Crystal & Case & Functional & Remark & Result \\
\hline
amorphous GaZnO_x (Ga/Zn = 1/1) & Ga atom (with a share of the trapped electrons; neighbours O at 1.89, 1.89 and 1.95 Å; nearest metal Ga at 2.64 Å; 1.67 Å from the defect) at an O vacancy (charge 0; the missing O was bonded to 3 Ga; nearest metals Ga at 1.6 Å, Ga at 1.7 Å, Ga at 2.4 Å, Zn at 3.0 Å and Zn at 3.4 Å) & r2SCAN ΔSCF & not checked against measurements; a learned potential made the glass & ΔBE(Ga 2p) relative to the Ga mean in the defect-free film -0.25 eV \\
non-crystalline Ga$_{2}$O$_{3}$ & Ga atom (neighbours O at 1.90, 1.90, 1.95, 1.95 and 1.96 Å; nearest metal Ga at 2.97 Å; 3.22 Å from the defect) at interstitial H (charge +1; as a hydroxyl; nearest metals Ga at 2.5 Å, Ga at 2.5 Å, Ga at 2.7 Å, Ga at 2.9 Å and Ga at 3.1 Å) & r2SCAN ΔSCF & not checked against measurements; a learned potential made the glass; without the cell's charged background, about 0.2 eV higher per unit of positive charge & ΔBE(Ga 2p) relative to the Ga mean in the defect-free film 0.21 eV \\
4H-silicon carbide & Cl at the C position paired with Ga at the Si position, 4H polytype, charge 0, on the Si site with 4 C at 1.89 to 1.90 Å and the C site with 4 Si at 1.88 to 1.90 Å, atom: Ga with 3 C at 1.93 to 1.94 Å and 1 Cl at 2.35 Å, part of the defect & HSE06 ΔSCF on r2SCAN geometries & such values missed their lab check, which had only other elements & ΔE$_{B}$(Ga 2p) relative to Ga_Si (q = -1) 1.41 eV \\
amorphous InGaO_x (In/Ga = 1/5) & Ga atom (neighbours O at 1.86, 1.89 and 1.90 Å; H at 1.54 Å; nearest metal Ga at 3.09 Å; 1.54 Å from the defect) at an O vacancy holding one H (charge -1; as H on metal; the missing O was bonded to 3 Ga; nearest metals Ga at 1.7 Å, Ga at 1.8 Å, Ga at 2.2 Å, In at 3.2 Å and Ga at 3.4 Å) & HSE06 ΔSCF on r2SCAN geometries & not checked against measurements; a learned potential made the glass; metals trap two of the electrons, and in HSE06 such forms are almost never as stable as charge +1; without the cell's charged background, about 0.2 eV higher per unit of positive charge & ΔBE(Ga 2p) relative to the Ga mean in the defect-free film 0.26 eV \\
amorphous In-Ga oxide (In:Ga = 1:2) & Ga atom (neighbours O at 1.84, 1.95, 1.99 and 2.02 Å; H at 1.71 Å; nearest metal Ga at 2.97 Å; 1.71 Å from the defect) at an O vacancy holding one H (charge +1; as H on metal; the missing O was bonded to 3 In and 1 Ga; nearest metals Ga at 1.9 Å, In at 2.1 Å, In at 2.3 Å, In at 2.7 Å and In at 3.6 Å) & LAK ΔSCF on r2SCAN geometries & not checked against measurements; a learned potential made the glass; without the cell's charged background, about 0.2 eV higher per unit of positive charge & ΔBE(Ga 2p) relative to the Ga mean in the defect-free film 0.46 eV \\
amorphous In-Ga oxide (In:Ga = 2:1) & Ga atom (neighbours O at 1.84, 1.86, 1.86 and 1.89 Å; nearest metal Ga at 3.02 Å), defect-free, quenched sample 8 & HSE06 ΔSCF on r2SCAN geometries & not checked against measurements; a learned potential made the glass & ΔBE(Ga 2p) relative to the Ga mean in the defect-free film 0.15 eV \\
epitaxial Al$_{0.25}$Ga$_{0.75}$N on GaN(0001) with no misfit strain relaxation & Ga atom (bonded to 3 N at 1.88 Å and 1 H at 1.93 Å; bonded to the added H; 1.7 Å into the GaN from the interface at the Ga face (0001) of GaN) at interstitial H (charge +1; 0.2 Å into the Al0.25Ga0.75N from the interface at the Ga face (0001) of GaN) in a stack & r2SCAN ΔSCF on HSE06 geometries & atoms' shifts narrowly missed their lab check; one small model of the interface; the alloy is an ordered stand-in & Ga 2p core-level shift relative to the same atom in the defect-free structure 1.12 eV \\
amorphous GaZnO_x (Ga/Zn = 5/1) & Ga atom (with a share of the trapped electrons; neighbours O at 1.91, 2.09, 2.18 and 2.27 Å; nearest metal Zn at 2.58 Å; 1.52 Å from the defect) at an O vacancy with one H 2.4 Å away (charge -1; as H on metal; the missing O was bonded to 2 Ga and 1 Zn; the metals nearest to the vacant site are Ga at 1.5 Å, Zn at 1.7 Å, Ga at 2.1 Å, Ga at 2.6 Å and Ga at 2.9 Å) & HSE06 ΔSCF on r2SCAN geometries & not checked against measurements; a learned potential made the glass; metals trap two of the electrons; without the cell's charged background, about 0.2 eV higher per unit of positive charge & ΔBE(Ga 2p) relative to the Ga mean in the defect-free film -0.47 eV \\
a-In–Ga–Zn–O with cation ratio In:Ga:Zn = 3:1:2 & metal with a share of the trapped electrons at an O vacancy holding one H (charge -1; with two electrons trapped on metals) & LAK ΔSCF on r2SCAN geometries & not checked against measurements; a learned potential made the glass; without the cell's charged background, about 0.2 eV higher per unit of positive charge; most sites may ionize in a larger cell; some sites aren't minima in HSE06; most sites are probably less stable than at charge +1 & Ga 2p core-level shift (CLS) averaged over 6 Ga sites and referenced to the mean Ga binding energy in the defect-free film -0.61 eV; Ga 2p binding energy minus its mean value in the defect-free film (minimum over 6 Ga sites) -0.87 eV; highest Ga 2p core-level shift among 6 Ga sites, relative to the mean Ga 2p binding energy of the defect-free film -0.40 eV \\
amorphous In-Ga-Zn oxide (In:Ga:Zn = 1:3:2) & Ga atom (with a share of the trapped electrons; neighbours O at 1.88, 1.90 and 2.03 Å; nearest metal Zn at 2.47 Å; 1.57 Å from the defect) at an O vacancy with one H 3.9 Å away (charge -1; as H on metal; the missing O was bonded to 1 Ga and 3 Zn; the metals nearest to the vacant site are Ga at 1.6 Å, Zn at 1.6 Å, Ga at 2.0 Å, Ga at 3.2 Å and Ga at 3.3 Å) & LAK ΔSCF on r2SCAN geometries & not checked against measurements; a learned potential made the glass; it may ionize in a larger cell; metals trap two of the electrons, and in HSE06 such forms are almost never as stable as charge +1; without the cell's charged background, about 0.2 eV higher per unit of positive charge & ΔBE(Ga 2p) relative to the Ga mean in the defect-free film -0.85 eV \\
amorphous Ga-Zn oxide (Ga:Zn = 2:1) & Ga atom (neighbours O at 1.82, 1.85, 1.90 and 1.91 Å; nearest metal Ga at 3.02 Å; 2.16 Å from the defect) at an O vacancy (charge +2; the missing O was bonded to 2 Ga and 2 Zn; nearest metals Ga at 2.2 Å, Zn at 2.4 Å, Ga at 2.4 Å, Zn at 2.7 Å and Zn at 2.8 Å) & r2SCAN ΔSCF & not checked against measurements; a learned potential made the glass; without the cell's charged background, about 0.2 eV higher per unit of positive charge & ΔBE(Ga 2p) relative to the Ga mean in the defect-free film 0.64 eV \\
a-In–Ga–Zn–O with cation ratio In:Ga:Zn = 2:1:2 & Ga atom (with a share of the trapped electrons; neighbours O at 1.86, 1.86 and 1.88 Å; nearest metal Ga at 2.39 Å; 2.31 Å from the defect) at interstitial H (charge -1; as a hydroxyl; nearest metals Ga at 2.3 Å, Ga at 2.5 Å, Ga at 2.6 Å, Zn at 2.6 Å and In at 2.6 Å) & LAK ΔSCF on r2SCAN geometries & not checked against measurements; a learned potential made the glass; metals trap two of the electrons, and in HSE06 such forms are almost never as stable as charge +1; includes a lasting rearrangement of the glass; without the cell's charged background, about 0.2 eV higher per unit of positive charge & ΔBE(Ga 2p) relative to the Ga mean in the defect-free film -0.38 eV \\